Computed values

At the r2SCAN+U+rVV10 level, Na3Tl3VI8 (space group R-3m) shows an occupation n_6s per Tl atom of 2.0, a band center ε_6s − E_VBM of occupied Tl states of -4.27 eV, an occupation n_6p per Tl atom of 0.9, an occupation n_3d per V atom of 3.7, a band center ε_3d − E_VBM of occupied V states of -0.71 eV and an occupation n_5p per I atom of 5.5.